Calculated properties

C7H8S (space group P21, No. 4), (010) biaxial strain, ε = +3.6% by LDA -> hole eff. mass (directional harmonic avg.) 5.093 m₀
Y2H2BrI3 (space group P-6m2, No. 187), ordered P3m1 structure with 15% unlike-atom pairs by r2SCAN+D3(BJ) -> hole eff. mass (directional harmonic avg.) 1.762 m₀, E − E(P3m1 order, 20% unlike pairs) 0.643 meV/atom
silver thioarsenate (space group Pmn21, No. 31), 1.5 GPa by r²SCAN -> hole eff. mass (directional harmonic avg.) 1.372 m₀
InLaRb2O4 (space group P2/m, No. 10), same cell size and shape as Rb2LaYO4 by PBEsol -> hole eff. mass (directional harmonic avg.) 1.526 m₀, modulus of rigidity (Hill average) 33.33 GPa, E_VRH 85.74 GPa, ν (Hill average) 0.286, longitudinal wave speed cL in a polycrystal 4.444 km s⁻¹